Computed values

iron monoboride (P-6m2); r2SCAN meta-GGA; ρ: 6.89 g/cm³; cohesive energy of the solid: 5.36 eV atom⁻¹; DOS at EF: 0.337 per eV per atom; vs measured: FeB (Pnma): density 6.75 g/cm³
half-Heusler MgPtSb (F-43m); r2SCAN meta-GGA; ρ: 9.11 g/cm³; ΔE vs. competing phases: -100 meV/atom; cohesive energy of the solid: 4.09 eV atom⁻¹; DOS at EF: 0.41 per eV per atom
BiTaTeO6 (Pna21); r2SCAN meta-GGA; ρ: 7.91 g/cm³; ΔE vs. competing phases: 1 meV/atom; cohesive energy of the solid: 5.25 eV atom⁻¹
CuAl3SiAs4Se (P1); r2SCAN meta-GGA; ρ: 4.18 g/cm³; ΔE vs. competing phases: 20 meV/atom; cohesive energy of the solid: 3.81 eV atom⁻¹